First-principles data

Measurements on FeS2 (Pa-3) find a formation enthalpy of -171.5 kJ/mol (pyrite, 298.15 K). At the TPSS level, pyrite FeS2 (remark: doubtful: it includes the strain energy of another functional's geometry) shows a heat of formation of -0.49 eV per atom.